Computed values

At the DFT (LDA) level, tetragonal Al2 As1 O8 P1 [I-4, tetragonal] (remark: doubtful: it includes the strain energy of another functional's geometry) shows a mixing enthalpy with respect to I-4 AlAsO4 and I-4 AlPO4 of 1.158 meV atom⁻¹.
According to PBE+D3, tetragonal Al4 As1 O16 P3 [I-4, tetragonal] has a mixing enthalpy with respect to I-4 AlAsO4 and I-4 AlPO4 of 1.872 meV atom⁻¹.